Simulation summary

| formula | method | remark | formation energy relative to Ta(s), HCl(g), NH$_3$(g) and H$_2$(g) [eV] |
|---|---|---|---|
| adsorbed Ta(HCl)NCl$_2$ on ε-TaN(10$\bar{1}$1) (N termination) | optB88-vdW//rev-vdW-DF2 | the same calculation in rev-vdW-DF2 missed its lab check; some starts fell apart, so it may be short-lived | -5.93 |